HSE06 gives a neutral Cd-on-Zn antisite in Cd3ZnSTe3 (space group R3m) (32-atom cell, from the pure elements) an E_form of 0.05 eV.

LDA predicts that a neutral zinc monovacancy (site 3 of 4) in Hg2Zn4SeTe5 (space group Cm, no. 8) (pure-element reservoirs, 36-atom supercell) has an E_form of 2.02 eV.

PBEsol gives a neutral Sc-on-In antisite (site 1 of 3) in YSc2In3N6 (space group P4mm) (48-atom cell, from the pure elements) an E_form of -4.36 eV.

r2SCAN predicts that neutral antisite antimony on the arsenic sublattice in In4AsSb3 (space group I-42m, no. 121) (pure-element reservoirs, 32-atom supercell) has an E_form of 0.29 eV.

r2SCAN gives a neutral Te vacancy (next to 4 Ge and 2 Sn) in SnGe3SeTe3 (space group Cm) (48-atom cell, from the pure elements) an E_form of 2.15 eV.

r2SCAN+D3(BJ) predicts that a neutral tellurium monovacancy (site 1 of 6) in Be2HgZn3Te6 (beryllium mercury zinc telluride) (space group Cm, no. 8) (pure-element reservoirs, 36-atom supercell) (remark: doubtful: it includes the strain energy of another functional's geometry) has an E_form of 3.64 eV.

r2SCAN predicts that a neutral platinum monovacancy in BaPtIn3 intermetallic (space group P4/nmm, no. 129) (pure-element reservoirs, 30-atom supercell) has an E_form of 1.88 eV.

N12 predicts that a neutral O vacancy (2-fold site) in SrSnP2O8 (space group P-3) (36-atom cell, from the pure elements) has an E_form of 3.65 eV.

r2SCAN predicts that neutral antisite zinc on the gallium sublattice in Hf6ZnGa2 intermetallic (space group P-62m, no. 189) (pure-element reservoirs, 27-atom supercell) has an E_form of 0.94 eV.

optPBE-vdW gives a neutral Sn vacancy in Pt9Sn2Bi (space group P4/mmm) (24-atom cell, from the pure elements) (remark: doubtful: it includes the strain energy of another functional's geometry) an E_form of 1.18 eV.

rMS-RPBEl gives a neutral H interstitial in ScRhIn5 (space group P4/mmm) (28-atom cell, from the pure elements) (remark: doubtful: it includes the strain energy of another functional's geometry) an E_form of 0.75 eV.

PBEsol predicts that a neutral lanthanum monovacancy in SrLaPt2P2 (strontium lanthanum platinum phosphide) (space group P6_3/mmc, no. 194) (pure-element reservoirs, 36-atom supercell) has an E_form of 5.31 eV.

MACE-MPA-0 (machine-learned potential) predicts that a neutral O vacancy in ScPbIO6 (space group P312) (27-atom cell, from the pure elements) has an E_form of 1.91 eV.

r2SCAN+SOC predicts that a neutral barium monovacancy in Ba2ZnGa4Ge3 (barium zinc gallium germanide) (space group P-4m2, no. 115) (pure-element reservoirs, 30-atom supercell) (remark: doubtful: it includes the strain energy of another functional's geometry) has an E_form of 3.06 eV.

AM05 predicts that a neutral Cd vacancy (site 2 of 3) in Cd3Hg3SeTe5 (space group P3m1) (36-atom cell, from the pure elements) (remark: doubtful: it includes the strain energy of another functional's geometry) has an E_form of 2.40 eV.

r2SCAN+D3(BJ) gives a neutral Mo vacancy (next to 2 S and 4 Se) in Mo3ReS6Se2 (space group Pmm2) (24-atom cell, from the pure elements) an E_form of 5.81 eV.